First-principles data

Formula & Space group & Functional & Formation energy per atom [eV per atom] \\
\hline
Fe$_{5}$Li$_{3}$Na$_{2}$O$_{10}$ & P2$_{1}$/m, no. 11 & r²SCAN+U+rVV10 & -1.85 \\
Cr$_{7}$Pb$_{8}$PoO$_{32}$ & P1, no. 1 & r2SCAN & -1.63 \\
Sn$_{2}$Cd$_{2}$TeI$_{6}$ & P-3m1, no. 164 & r²SCAN+rVV10 & -0.57 \\
MgCu$_{2}$SiSe$_{3}$S & Cm, no. 8 & r2SCAN & -0.69 \\
Y7CdGa16 & Amm2 & r2SCAN & -0.64 \\
AlMn$_{9}$ & R-3m, no. 166 & r2SCAN & -0.07 \\
Hf$_{3}$Ge$_{2}$SiO$_{12}$ & C2/c, no. 15 & r2SCAN & -3.01 \\
Mo$_{3}$NaSe$_{3}$ & P6$_{3}$/mmc, no. 194 & r²SCAN+rVV10 & -0.70 \\